Computed values

formula  case  method  remark  activation energy (E$_a$) relative to the adsorbed reactant state [eV]
the reaction Ni(tmeda)Cl2* → Ni(CH3N(CH2)CH2CH2N(CH3)CH3)Cl2* + H* on Ni/Si-terminated NiSi(111) precovered with 2.6 H per nm²  1.54 nm² cell, tmeda: tetramethylethylenediamine  rev-vdW-DF2  this method missed its lab check on clean surfaces' barriers; an adsorbed state may be short-lived; only an estimate, as no saddle converged  2.27